Simulation summary

Within LDA, tungsten replacing gold in δ-SnAu (1-in-16 replacement) (remark: doubtful: it includes the strain energy of another functional's geometry) is found to have an energy of substitution of 2.48 eV. Within PET-MAD-S 1.6 (machine-learned potential), Al8W3 in C2/m, #12 is found to have a Hill shear modulus of 107.0 GPa, a Hill-averaged Young's modulus of 259.4 GPa, a Voigt-Reuss-Hill Poisson ratio ν_VRH of 0.212, a longitudinal wave velocity of the polycrystalline aggregate of 6.139 km s⁻¹, a vt (polycrystal) of 3.712 km s⁻¹ and a θD^el of 496.3 K. The (110) surface of IrV3 in Fm-3m, #225 (d_slab = 8.4 Å) was studied in r2SCAN, where its work function Φ equals 4.82 eV. A two-dimensional crystal of Sn2HfSe6 in R-3, #148 (1L) was studied in rVV10, where its calculated direct gap Eg,dir equals 0.520 eV.